We ran DFT (PBEsol) on Zr2NbC2N (P-3m1) and found that its density of states N(E) averaged over approximately E_F ± 0.2 eV is 0.266 states/eV per atom, its Voigt–Reuss–Hill shear modulus is 187.5 GPa, its Hill-averaged Young's modulus is 457.1 GPa, its elastic stiffness c11 is 507.7 GPa, its elastic stiffness c12 is 128.9 GPa and its elastic stiffness c13 is 170.4 GPa.

When hexagonal AlAg6Mg (P-6m2, hexagonal) is calculated with DFT (LDA), the density of states N(E) averaged over approximately E_F ± 0.2 eV is 0.332 states/eV per atom.

We ran DFT (LDA) on hexagonal Al3CuNi2Y3 (P-62m, hexagonal) and found that its density of states N(E) averaged over approximately E_F ± 0.2 eV is 0.686 states/eV per atom.

When rhombohedral Zn3AuAl2 (R-3m, rhombohedral) (in the unit cell of Mg2AuZn3) is calculated with LAK, the density of states N(E) averaged over approximately E_F ± 0.2 eV is 0.331 states/eV per atom.